Computed values

Q: What does HSE06 give for Au on In's site in zinc-blende InAs [F-43m] (neutral, 2 unpaired electrons) (remark: from a small supercell, whose images affect the defect strongly)?
A: The on-site spring constant k$_{min}$ of gold in the most compliant direction is 4.2 eV/Å², the on-site force constant of Au along the intermediate principal axis is 4.2 eV/Å² and the Au self-force constant along the stiffest principal axis is 6.2 eV/Å².